Computed values

r2SCAN+rVV10 gives NbTe2 (space group Fd-3m) a density of 7.10 g/cm³, an energy above competing phases of 117 meV/atom, a cohesive energy of 4.36 eV/atom and a states at Fermi level of 0.67 per eV per atom. In the lab, NbTe2 (C2/m) shows a density of 7.6 g/cm³.
PBEsol gives SnTl₂F₆ (space group P3̄m1) a density of 7.04 g/cm³.
r2SCAN predicts that RhBaNaH₆ (space group F4̄3m) has a density of 3.80 g/cm³, an energy above competing phases of -25 meV/atom and a cohesive energy of 3.07 eV/atom.
r2SCAN gives BiCdPt (space group F4̄3m) a density of 12.16 g/cm³, an energy above competing phases of 11 meV/atom, a cohesive energy of 3.32 eV/atom and a states at Fermi level of 0.33 per eV per atom.
r2SCAN predicts that zinc oxide (ZnO) has a density of 5.72 g/cm³, an energy above competing phases of -971 meV/atom and a cohesive energy of 3.79 eV/atom. In experiments on it, the density is 5.61 g/cm³ (bulk) and the cohesive energy is 3.768 eV per atom (atomization energy per formula unit).
r2SCAN predicts that LuLiS₂ (space group I4₁/amd) has a density of 5.26 g/cm³ and a cohesive energy of 5.04 eV/atom.
r2SCAN gives TiSn2O4 (space group P42/mbc) a density of 5.38 g/cm³, an energy above competing phases of 22 meV/atom and a cohesive energy of 5.43 eV/atom.
r2SCAN predicts that SnNbTa (space group Pnma) has a density of 11.45 g/cm³, an energy above competing phases of 48 meV/atom, a cohesive energy of 5.94 eV/atom and a states at Fermi level of 0.46 per eV per atom.
r2SCAN gives Ca₂Na₃SbO₆ (space group C2/m) a density of 3.92 g/cm³, an energy above competing phases of 8 meV/atom and a cohesive energy of 4.57 eV/atom.
r2SCAN gives Na3LuF6 (space group P-1) a density of 4.45 g/cm³ and a cohesive energy of 4.79 eV/atom.
r2SCAN predicts that VLi₂Cl₆ (space group P3̄1m) has a density of 2.58 g/cm³, an energy above competing phases of 76 meV/atom and a cohesive energy of 3.36 eV/atom.
r2SCAN gives MnTc₃ (space group Pm3̄m) a density of 10.44 g/cm³, a cohesive energy of 5.44 eV/atom and a states at Fermi level of 0.726 per eV per atom.
r2SCAN gives Al₃Mo (space group Immm) (spin polarization neglected) a density of 4.93 g/cm³, a cohesive energy of 4.39 eV/atom and a states at Fermi level of 0.822 per eV per atom.
r2SCAN+rVV10 gives CaSiH₆ (space group F4̄3m) a density of 1.58 g/cm³, an energy above competing phases of 29 meV/atom and a cohesive energy of 2.87 eV/atom.
r2SCAN predicts that lithium tetrafluoroaluminate (LiAlF₄) (space group I4̄m2) has a density of 2.77 g/cm³, an energy above competing phases of 23 meV/atom and a cohesive energy of 5.08 eV/atom.
r2SCAN gives Nb₂MgO₃N₂ (space group Cmcm) a density of 4.74 g/cm³ and a cohesive energy of 6.27 eV/atom.